Computed values

Compound & Symmetry & System & Functional & Lattice constant a [Å] & Lattice constant b [Å] & Lattice constant c [Å] & Mean distance from the doped site to its 6 nearest neighbours [Å] & Change in volume per atom [%] \\
\hline
TaNb$_{3}$As$_{2}$P$_{2}$ & Pmm2 & Si substitutional on As (Si$_\text{As}$) (next to 4 Nb and 2 Ta), dopant: Si, 12.5% & DFT-PBEsol & 3.367 & 3.385 & 11.43 & 2.569 & -0.217 \\